compound  space group  case  functional  remark  result
YAG (Y3Al5O12)  -  Sr_{Al}, Wyckoff 16a site, 6-fold coordinated by O, mean neighbour distance 1.92 Å  r2SCAN with HSE06 band edges + a polaron self-interaction correction  a charge may not be stable; this method missed its lab check on levels  zero-phonon transition energy for electron capture by the q = 0 defect 4.90 eV; E_rel (e⁻ capture at q = 0) 1.42 eV; avg. phonon energy (e⁻ capture at q = 0) 65 meV; Huang–Rhys factor S (lower bound, electron capture, q = 0) 21.8; classical ΔEb for nonradiative electron capture at charge 0 2.13 eV; emission FWHM at room temperature for electron capture in charge state 0 0.78 eV
ZnTe  F-43m  Sc on Zn's site  HSE06  this method missed its lab check on levels  ZPL energy for hole capture by the 0 charge state 1.72 eV; structural relaxation energy after a defect of charge 0 captures a hole 0.16 eV; ⟨ħω⟩ (h⁺ capture, initial q = 0) 21 meV; lower limit of the Huang-Rhys parameter for hole capture at q = 0 7.9; classical NMP hole-capture barrier (initial charge state 0) 3.70 eV; photoluminescence peak energy for radiative recombination of a valence-band hole with the defect in charge state 0 1.55 eV
hafnon (HfSiO4)  -  Ni_{Si}  DD-RSH-CAM  this method missed its lab check on levels  ZPL energy for hole capture by the -2 charge state 4.45 eV; structural relaxation energy after a defect of charge -2 captures a hole 1.17 eV; ⟨ħω⟩ (h⁺ capture, initial q = -2) 87 meV; lower limit of the Huang-Rhys parameter for hole capture at q = -2 13.5; classical NMP hole-capture barrier (initial charge state -2) 2.28 eV; photoluminescence peak energy for radiative recombination of a valence-band hole with the defect in charge state -2 3.27 eV
indium aluminum phosphide InAl3P4  P-43m, no. 215  Pb_{Al}, chemically ordered alloy  DD-RSH-CAM  this method missed its lab check on levels  ZPL energy for hole capture by the 0 charge state 1.83 eV; structural relaxation energy after a defect of charge 0 captures a hole 0.28 eV; ⟨ħω⟩ (h⁺ capture, initial q = 0) 37 meV; lower limit of the Huang-Rhys parameter for hole capture at q = 0 7.7; classical NMP hole-capture barrier (initial charge state 0) 2.10 eV; photoluminescence peak energy for radiative recombination of a valence-band hole with the defect in charge state 0 1.54 eV
magnesium zinc selenide MgZn3Se4  P-43m, no. 215  W_{Zn}, chemically ordered alloy  HSE06  -  zero-phonon transition energy for electron capture by the q = +2 defect 1.39 eV; E_rel (e⁻ capture at q = +2) 0.40 eV; avg. phonon energy (e⁻ capture at q = +2) 24 meV; Huang–Rhys factor S (lower bound, electron capture, q = +2) 16.4; classical ΔEb for nonradiative electron capture at charge +2 0.62 eV; peak photon energy emitted if electron capture by the +2 charge state is radiative 0.99 eV
wurtzite CdS  P63mc, no. 186  Re_{Cd}  HSE06  -  zero-phonon transition energy for electron capture by the q = +2 defect 1.26 eV; E_rel (e⁻ capture at q = +2) 0.29 eV; avg. phonon energy (e⁻ capture at q = +2) 33 meV; Huang–Rhys factor S (lower bound, electron capture, q = +2) 8.8; classical ΔEb for nonradiative electron capture at charge +2 0.83 eV; peak photon energy emitted if electron capture by the +2 charge state is radiative 0.97 eV
indium aluminum phosphide InAlP2  P-4m2, no. 115  Ta_{i}  DD-RSH-CAM  a lower state may be missing; this method missed its lab check on levels  ZPL energy for hole capture by the +1 charge state 1.23 eV; structural relaxation energy after a defect of charge +1 captures a hole 0.16 eV; ⟨ħω⟩ (h⁺ capture, initial q = +1) 38 meV; lower limit of the Huang-Rhys parameter for hole capture at q = +1 4.1; classical NMP hole-capture barrier (initial charge state +1) 1.87 eV; photoluminescence peak energy for radiative recombination of a valence-band hole with the defect in charge state +1 1.08 eV
gallium aluminum phosphide Ga3AlP4  P-43m, no. 215  Ca_{Ga}, chemically ordered alloy  HSE06  not checked against measurements  zero-phonon transition energy for electron capture by the q = 0 defect 2.02 eV; E_rel (e⁻ capture at q = 0) 0.23 eV; avg. phonon energy (e⁻ capture at q = 0) 30 meV; Huang–Rhys factor S (lower bound, electron capture, q = 0) 7.9; classical ΔEb for nonradiative electron capture at charge 0 3.38 eV; peak photon energy emitted if electron capture by the 0 charge state is radiative 1.78 eV
zinc blende ZnS  -  Ru_{Zn}  DD-RSH-CAM  -  ZPL energy for hole capture by the -1 charge state 2.73 eV; structural relaxation energy after a defect of charge -1 captures a hole 0.26 eV; ⟨ħω⟩ (h⁺ capture, initial q = -1) 28 meV; lower limit of the Huang-Rhys parameter for hole capture at q = -1 9.0; classical NMP hole-capture barrier (initial charge state -1) 5.94 eV; photoluminescence peak energy for radiative recombination of a valence-band hole with the defect in charge state -1 2.47 eV
rhombohedral YOF  R-3m, no. 166  Br_{F}  DD-RSH-CAM  a charge may not be stable  zero-phonon transition energy for electron capture by the q = +1 defect 6.29 eV; E_rel (e⁻ capture at q = +1) 1.80 eV; avg. phonon energy (e⁻ capture at q = +1) 41 meV; Huang–Rhys factor S (lower bound, electron capture, q = +1) 43.7; classical ΔEb for nonradiative electron capture at charge +1 2.81 eV; peak photon energy emitted if electron capture by the +1 charge state is radiative 4.49 eV
rhombohedral LaAlO3  R-3c, no. 167  W_{i}  DD-RSH-CAM  a lower state may be missing; the guest may have taken a host atom's site; this method missed its lab check on levels  ZPL energy for hole capture by the +4 charge state 3.29 eV; structural relaxation energy after a defect of charge +4 captures a hole 1.12 eV; ⟨ħω⟩ (h⁺ capture, initial q = +4) 86 meV; lower limit of the Huang-Rhys parameter for hole capture at q = +4 13.1; classical NMP hole-capture barrier (initial charge state +4) 1.05 eV; photoluminescence peak energy for radiative recombination of a valence-band hole with the defect in charge state +4 2.17 eV
gallium aluminum phosphide GaAl3P4  P-43m, no. 215  As_{i}, chemically ordered alloy  r2SCAN with HSE06 band edges  a lower state may be missing  ZPL energy for hole capture by the -1 charge state 1.49 eV; structural relaxation energy after a defect of charge -1 captures a hole 0.22 eV; luminescence band width at room temperature for capture of a hole by the defect with charge -1 0.27 eV
indium aluminum arsenide InAl3As4  P-43m, no. 215  Na_{Al}, chemically ordered alloy  DD-RSH-CAM  not converged with the cell's size  zero-phonon transition energy for electron capture by the q = -1 defect 1.34 eV; E_rel (e⁻ capture at q = -1) 0.27 eV; avg. phonon energy (e⁻ capture at q = -1) 26 meV; Huang–Rhys factor S (lower bound, electron capture, q = -1) 10.4; classical ΔEb for nonradiative electron capture at charge -1 1.06 eV; peak photon energy emitted if electron capture by the -1 charge state is radiative 1.07 eV
MgZn7Se8  F-43m  Ru on Mg's site, an ordered alloy  r2SCAN with HSE06 band edges  -  zero-phonon transition energy for electron capture by the q = +2 defect 1.85 eV; E_rel (e⁻ capture at q = +2) 0.31 eV; avg. phonon energy (e⁻ capture at q = +2) 22 meV; Huang–Rhys factor S (lower bound, electron capture, q = +2) 14.3; classical ΔEb for nonradiative electron capture at charge +2 1.92 eV; emission FWHM at room temperature for electron capture in charge state +2 0.31 eV
zinc blende AlP  F-43m, no. 216  I_{P}  DD-RSH-CAM  a charge may not be stable  ZPL energy for hole capture by the +1 charge state 1.99 eV; structural relaxation energy after a defect of charge +1 captures a hole 0.30 eV; ⟨ħω⟩ (h⁺ capture, initial q = +1) 32 meV; lower limit of the Huang-Rhys parameter for hole capture at q = +1 9.4; classical NMP hole-capture barrier (initial charge state +1) 2.40 eV; photoluminescence peak energy for radiative recombination of a valence-band hole with the defect in charge state +1 1.69 eV
2H-MoTe2  P63/mmc, no. 194  Ag_{Mo}  r2SCAN+rVV10 with HSE06 band edges  -  ZPL energy for hole capture by the -1 charge state 0.72 eV; structural relaxation energy after a defect of charge -1 captures a hole 0.08 eV; luminescence band width at room temperature for capture of a hole by the defect with charge -1 0.15 eV
ZrSiO4  I41/amd, no. 141  Co_{i}  r2SCAN with HSE06 band edges  a lower state may be missing  zero-phonon transition energy for electron capture by the q = +2 defect 3.66 eV; E_rel (e⁻ capture at q = +2) 1.03 eV; avg. phonon energy (e⁻ capture at q = +2) 70 meV; Huang–Rhys factor S (lower bound, electron capture, q = +2) 14.7; classical ΔEb for nonradiative electron capture at charge +2 1.68 eV; emission FWHM at room temperature for electron capture in charge state +2 0.68 eV
gallium aluminum antimonide GaAlSb2  P-4m2, no. 115  Pt_{Ga}, chemically ordered alloy  r2SCAN+rVV10 with HSE06 band edges  a lower state may be missing  ZPL energy for hole capture by the -1 charge state 0.58 eV; structural relaxation energy after a defect of charge -1 captures a hole 0.09 eV; ⟨ħω⟩ (h⁺ capture, initial q = -1) 20 meV; lower limit of the Huang-Rhys parameter for hole capture at q = -1 4.7; classical NMP hole-capture barrier (initial charge state -1) 0.63 eV; luminescence band width at room temperature for capture of a hole by the defect with charge -1 0.17 eV